- orthorhombic Sn2Si2CGe3 in Amm2: r2SCAN (remark: without LO-TO splitting) top zone-centre optical mode 525 1/cm
- orthorhombic HfZrO4 (HZO) in Cmmm: r2SCAN lowest zone-centre optic mode frequency (negative when imaginary) 113.8 1/cm, lattice thermal conductivity (κxx + κyy + κzz)/3 at 300 K 20.98 W/mK, average κL at 300 K (isotopically pure) 21.19 W/mK
- hexagonal LaCuSi in P63/mmc: PBEsol formation energy per atom -0.62 eV per atom
- Rb2TlKH4 in Cmmm: rev-vdW-DF2 formation energy per atom 0.02 eV per atom
- MgSc2CAs in P4/mmm, on the lattice of MgSc2CSb: HSE06 (remark: without LO-TO splitting) top zone-centre optical mode 586 1/cm
- Pb5Si2C in Cmm2: LDA (remark: doubtful: it includes the strain energy of another functional's geometry) formation energy per atom 0.52 eV per atom
- cubic Nb2CrMn in Fm-3m: vdW-DF-C09 density of states within about 0.2 eV of the Fermi energy 0.795 states/eV per atom
- tetragonal EuTi2Ir2 in I4/mmm: HSE06 volume per atom 19.8 Å³ per atom
- monoclinic BaCuBSe3 in C2/m, 6 GPa: PBEsol (remark: without LO-TO splitting) top zone-centre optical mode 744 1/cm
- tetragonal W3Si4 in I4/mmm, +2.25% shear deformation between [110] and [001]: optB88-vdW density of states within about 0.2 eV of the Fermi energy 0.181 states/eV per atom
- LiIn2SbTe2 in I-4m2, +1.5% biaxial strain in the (110) plane: TM volume per atom 33.3 Å³ per atom
- Sc2RhNi in P4/mmm, on the lattice of Sc2RhPd: r²SCAN-L density of states within about 0.2 eV of the Fermi energy 0.536 states/eV per atom, mean Fermi speed 4.909 10⁵ m/s
- monoclinic LiHSe (lithium hydrogen selenide) in Cc, -0.8% [001] uniaxial strain: optB88-vdW volume per atom 18.1 Å³ per atom
- hexagonal Mo4ZnInC2 in P-6m2: SOGGA11 volume per atom 14.3 Å³ per atom
- orthorhombic Y2ScRh3Ni3In3 in Imm2, (010) plane strained biaxially by +1%, remaining dimensions unchanged: HSE12s density of states within about 0.4 eV of the Fermi energy 0.451 states/eV per atom, strain energy 3.203 meV per atom, average in-plane stress (tensile positive) 2.889 GPa
- ZrGa2Al3 in P-4m2: PBEsol formation energy per atom -0.28 eV per atom
- orthorhombic Ba2Ru2RhAuB4 in C222: PET-OMat-S (machine-learned potential) (remark: without LO-TO splitting) top zone-centre optical mode 666 1/cm
- trigonal B3N2As in P3m1, 6 GPa: rev-vdW-DF2 density of states within about 0.2 eV of the Fermi energy 0.084 states/eV per atom
- rhombohedral RbYSTe in R3m: PBEsol low-frequency dielectric constant 13.1
- XeCl2 in I4/mmm: GLLB-SC (remark: doubtful) harmonic mean of the directional hole effective masses 8.215 m0
- orthorhombic In2Ga2N3As in Pmm2, (010) plane strained biaxially by +3.6%, remaining dimensions unchanged: optB86b-vdW density of states within about 0.2 eV of the Fermi energy 0.125 states/eV per atom
- orthorhombic SnGeSSe in Pmmn, 0.5 GPa: PBEsol longest Se bond length in the first coordination shell 2.892 Å, (V − V0)/V0 -0.852 %
- Mg3STe2 in P-3m1, +1% biaxial strain in the (10-10) plane: PET-OMAD-S+D3(BJ) (machine-learned potential) (remark: without LO-TO splitting) top zone-centre optical mode 298 1/cm
- ZrTiNi2Ge4 in P4mm, at 10 GPa: HSE12s density of states within about 0.2 eV of the Fermi energy 0.373 states/eV per atom
- rhombohedral BaBi2Te4 in R-3m: optB86b-vdW formation energy per atom -0.64 eV per atom
- tetragonal HfCo2Ag in P4/mmm: BEEF-vdW volume per atom 14.6 Å³ per atom
- tetragonal SrCaF4 in P4/mmm, SL with (m, n) = (1, 1): r2SCAN volume per atom 14.8 Å³ per atom
- cubic Rh7Ga in Fm-3m: PET-OMat-S (machine-learned potential) lowest zone-centre optic mode frequency (negative when imaginary) 107.8 1/cm
- tetragonal CuIn2AsSe2 in I-4m2: HISS calculated direct band gap 1.007 eV
- cubic V2MoFe in F-43m: r2SCAN (remark: doubtful; without LO-TO splitting) top zone-centre optical mode 284 1/cm
- tetragonal HfZr5N6 in P4/mmm: OFR2 formation energy per atom -1.99 eV per atom
- cubic NbRu2Ga in Fm-3m, in the unit cell of VRu2Ga: HISS (remark: without LO-TO splitting) top zone-centre optical mode 307 1/cm